W3NbSSe7 (Pm), neutral W vacancy defect (site 3 of 3), calculated in a cell of 24 atoms | r2SCAN+rVV10 | average outward displacement of the defect's nearest neighbors: 0.019 Å | maximum host-atom displacement: 0.492 Å
TaMo3S4Se4 (P1), Te substituting for Se (site 3 of 4), 1 in 8 | HSE06+D3(BJ) (remark: doubtful: it includes the strain energy of another functional's geometry) | substitutional energy: 0.67 eV